Q: What does LDA give for InGaAl2Sb4 (space group Pmm2) (remark: without LO-TO splitting)?
A: The highest optical phonon frequency at Γ is 324 cm⁻¹.

Task: estimate the LDA result for O8Si3Ti (space group P3m1) (under biaxial strain of +4.5% in the (10-10) plane) (remark: doubtful).
Answer: average electron effective mass 5.23 m₀